First-principles data

Calculations on Zr6AgIn (Pm-3) with HSE12 yield an average DOS within approximately ±0.2 eV of the Fermi level of 0.588 states/eV per atom, a Hill shear modulus of 61.40 GPa, an E_Hill of 151.9 GPa, a stiffness matrix element C11 of 203.9 GPa, a stiffness matrix element C12 of 42.46 GPa and a stiffness matrix element C44 of 51.07 GPa.

Calculations on FeRhAl2 (P4/mmm) with MACE-MPA-0 (machine-learned potential) (remark: without LO-TO splitting) yield a highest-frequency Γ mode without LO–TO splitting of 331 cm⁻¹.